Calculated properties

Calculations on an F atom (bonded to C, and to Si of the surface) of intact adsorbed octafluorocyclobutane on pristine β-Si₃N₄(0001) (at a coverage of 0.67/nm²) with r2SCAN ΔSCF on r2SCAN+rVV10 geometries (remark: not checked against measurements; the surface is metastable, as it has a lower form; at best metastable, as a reacted form is lower) yield a F 1s binding energy shift relative to F bonded to C in gas-phase C₄F₈ of 0.11 eV, a F 1s BE shift, initial-state part (reference: F bonded to C in gas-phase C₄F₈) of 2.11 eV and a final-state relaxation contribution to the F 1s chemical shift from fluorine bonded to carbon in the free C₄F₈ molecule of -2.00 eV.
With r2SCAN ΔSCF on r2SCAN+rVV10 geometries, we obtain for an F atom (in C4F5; bonded to C; F-C 1.37 Å; one of 4 alike) of reacted hexafluorobutadiene (split into F (on Ir) and C4F5 (on Ir and O)) on Ir(111) surface with a 1/4 ML (2×2) oxygen overlayer in fcc hollow sites (at a coverage of 0.98/nm²) (remark: not checked against measurements; other products may be lower) a core-level F 1s binding-energy shift (relative to F bonded to C in gaseous C4F6, a weighted mean over 6 such atoms, after adding the adsorbate-free surface's work function) of -3.39 eV, an initial-state part of the F 1s shift (relative to F bonded to C in gaseous C4F6, a weighted mean over 6 such atoms, after adding the adsorbate-free surface's work function) of -0.73 eV and a final-state (screening) part of the F 1s shift (relative to F bonded to C in gaseous C4F6, a weighted mean over 6 such atoms, after adding the adsorbate-free surface's work function) of -2.66 eV.
Calculations on an F atom (bonded to Si) of intact adsorbed SiF2 on bare C54-phase TiSi₂(001) (at a coverage of 0.64/nm²) with r2SCAN ΔSCF on r2SCAN+rVV10 geometries (remark: not checked against measurements; the thin slab distorts; the surface is metastable, as it has a lower form; a bond of the surface opens) yield a F 1s binding energy shift relative to F bonded to Si in gas-phase SiF₂ (work function of the adsorbate-free surface added) of -3.46 eV, a F 1s BE shift, initial-state part (adsorbate-free surface WF added, reference: F bonded to Si in gas-phase SiF₂) of -0.83 eV and a F 1s BE shift due to final-state effects, referenced to F bound to Si in SiF₂ vapor (WF of the adsorbate-free surface added to the BE) of -2.63 eV.
With PBEsol ΔSCF on r2SCAN+rVV10 geometries, we obtain for an F atom (in C5H2F5O2; bonded to C, and to Ti of the surface) of reacted hexafluoroacetylacetone (enol) (split into C5H2F5O2 (on Ti) and F (on Ti)) on bare TiN(100) surface (at a coverage of 0.86/nm²) (remark: not checked against measurements; other products may be lower) a core-level F 1s binding-energy shift (relative to F bonded to C in gaseous Hhfac, F-C 1.35 Å, after adding the adsorbate-free surface's work function) of -3.63 eV.
Calculations on an F atom (bonded to Ti of the surface; one of 2 alike) of reacted XeF2 (split into Xe (with no bond to the surface) and 2 × F (on Ti)) on hydroxylated (001) surface of anatase TiO₂ with 4.7 terminal OH groups per nm² (at a coverage of 0.78/nm²) with HSE06 ΔSCF on r2SCAN+rVV10 geometries (remark: not checked against measurements; the real surface's full reconstruction is left out; other products may be lower) yield a F 1s binding energy shift relative to F bonded to Xe in gas-phase XeF₂ of -1.80 eV.
With HSE06 ΔSCF on r2SCAN+rVV10 geometries, we obtain for an F atom (in C4F5; bonded to C; F-C 1.36 Å; one of 4 alike) of reacted hexafluorobutadiene (split into C5H3F5 (with CH3 from the slab, with no bond to the surface) and F (on Si)) on amorphous SiO₂ with 4.1 Si-CH₃ groups/nm² (at a coverage of 0.69/nm²) (remark: not checked against measurements; one small patch, and a learned potential made the glass; other products may be lower) a F 1s core-electron binding-energy shift relative to molecular C₄F₆ in the gas phase, F bound to C at 1.31 Å of -2.64 eV.
With PBEsol ΔSCF on r2SCAN+rVV10 geometries, we obtain for an F atom (bonded to Mo; accepting an H bond from O; one of 5 alike) of intact adsorbed MoF6 on hydroxyl-covered wurtzite-type ZnO(0001) bearing 5.6 bridge-bonded OH groups per square nanometer (at a coverage of 0.92/nm²) (remark: not checked against measurements; the slab has an unscreened polarization field; partly dissociated, with a bond stretched by over 18%; a bond of the surface opens) a F 1s binding energy shift relative to F bonded to Mo in gas-phase MoF₆ of -5.39 eV.
With PBEsol ΔSCF on r2SCAN+rVV10 geometries, we obtain for an F atom (in C5HF6O2; bonded to C; F-C 1.35 Å; one of 3 alike) of reacted hexafluoroacetylacetone (enol) (split into C5HF6O2 (on Ga and O) and H (on O)) on pristine β-Ga₂O₃(010) (at a coverage of 0.73/nm²) (remark: not checked against measurements; the surface is metastable, as it has a lower form; other products may be lower) a core-level F 1s binding-energy shift (relative to F bonded to C in gaseous Hhfac, F-C 1.35 Å) of -1.11 eV.
With RPBE ΔSCF on r2SCAN+rVV10 geometries, we obtain for an F atom (bonded to Al of the surface) of reacted SF4 (split into FS (on Ru), F (on Al) and 2 × F (on Al and Ru)) on bare RuAl(110) surface (at a coverage of 1.00/nm²) (remark: not checked against measurements; other products may be lower) a ΔEB(F 1s) + Φ(adsorbate-free surface), relative to the average over 4 F bonded to S in gaseous SF₄ of -5.16 eV.
With r2SCAN ΔSCF on r2SCAN+rVV10 geometries, we obtain for an F atom (in ClF, which has no bond to the surface; bonded to Cl; accepting an H bond from O) of reacted ClF3 (split into ClF2 (on Hf) and F (on Hf)) on hydroxylated (-111) surface of monoclinic HfO₂ with 2.3 terminal and 2.3 bridging OH groups per nm² (at a coverage of 0.76/nm²) (remark: not checked against measurements; other products may be lower; less sure, as electrons probably drifted into a level that the hole pulls down) a ΔBE F 1s vs. gaseous ClF₃ reference averaged over 3 F atoms bonded to Cl of -2.84 eV and a ΔEFS(F 1s) relative to the mean over 3 F atoms bonded to Cl in gaseous ClF₃ of -1.63 eV.
Calculations on an F atom (bonded to C; one of 6 alike) of intact adsorbed hexafluoroacetylacetone (enol) on pristine Rh(111) (at a coverage of 1.01/nm²) with RPBE ΔSCF on r2SCAN+rVV10 geometries (remark: not checked against measurements) yield a core-level F 1s binding-energy shift (relative to F bonded to C in gaseous Hhfac, a mean over 6 such atoms, after adding the adsorbate-free surface's work function) of -2.38 eV.
Calculations on an F atom (bonded to 3 Ta of the surface) of reacted SiF4 (split into F3Si (on Ta) and F (on Ta)) on bare Ta(110) (coverage 0.81 per nm²) with RPBE ΔSCF on r2SCAN+rVV10 geometries (remark: not checked against measurements; other products may be lower) yield a F 1s binding energy shift relative to F bonded to Si in gas-phase SiF₄ (work function of the adsorbate-free surface added) of -4.35 eV.